| Formula | Space group | Case | Functional | Result | experiment |
|---|---|---|---|---|---|
| CeNi₆Zn₆ | Immm | - | revTPSS | net spin moment 0.0 μB per atom | - |
| HfTaC2 | R-3m | - | r2SCAN | mass density 13.58 g/cc; E_compound − E_competing phases -14 meV atom⁻¹; energy of cohesion 8.32 eV atom⁻¹; total DOS at the Fermi energy 0.27 per eV per atom | Ta0.5Hf0.5C (alloy, rock salt, Fm-3m): density = 13.6 g/cm³ (X-ray diffraction) |
| Li₃SrPd | P1̄ | - | r2SCAN | shear modulus of elasticity 6.4 GPa; E-modulus 17.4 GPa | - |
| TiSe₃ | P2₁/m | - | optB86b-vdW | energy per unit area required to peel a layer from the bulk 25.9 meV Å⁻²; isolated-layer ionization energy IE (work function if metallic) 5.07 eV; 2D magnetization M_2D of a freestanding layer 0 μB per nm²; theoretical E_g(monolayer) − E_g(bulk) 0.00 eV; vacuum potential step across an isolated monolayer 0.00 eV | - |
| MnPd₅Zn₂ | I4/mmm | - | r2SCAN | mass density 10.33 g/cc; E_compound − E_competing phases 1 meV atom⁻¹; energy of cohesion 3.84 eV atom⁻¹; total DOS at the Fermi energy 0.20 per eV per atom | - |
| Ti₃SnO₈(100) surface | Cmmm | - | r²SCAN+U+rVV10 | surface energy σ 1.0 J m-2 | - |
| Ba₄MgSi₂N₆ | Fddd | - | r2SCAN | net spin moment 0.0 μB per atom | - |
| Li4SrAs2 | R-3m | - | r²SCAN+rVV10 | enthalpy of formation -1.0 eV atom⁻¹ | - |
| Y₂CTe | P6₃/mmc | - | r2SCAN | mass density 5.87 g/cc; E_compound − E_competing phases -31 meV atom⁻¹; energy of cohesion 5.62 eV atom⁻¹; total DOS at the Fermi energy 0.09 per eV per atom | - |
| FeCo₇ | Fm3̄m | - | r2SCAN | shear modulus of elasticity 93 GPa; E-modulus 243 GPa | - |
| DyZn | Cmcm | no spin | r2SCAN | enthalpy of formation -0.3 eV atom⁻¹ | - |
| Eu₅Nb₄O₁₅ | P3̄m1 | - | r2SCAN | tensile strain at maximum stress 16 %; ideal strength under tension parallel to c 19.5 GPa | - |
| AgZn2AlTe4 | I-42m | - | r²SCAN+rVV10 | mean atomic volume 29 Å³ per atom | - |
| suanite (Mg₂B₂O₅) | - | - | derived from r²SCAN and from diffusion Monte Carlo on cohesion (with LDA's fixed nodes) | cohesive energy per unit volume from diffusion Monte Carlo 0.642 eV/Å³ | - |
| ZrCrMn(021) surface | Pm | - | r2SCAN | surface energy σ 2.1 J m-2 | - |
| Cs₂Hg₃I₈ | Cm | - | HSE06 | theoretical band gap 2.7 eV | - |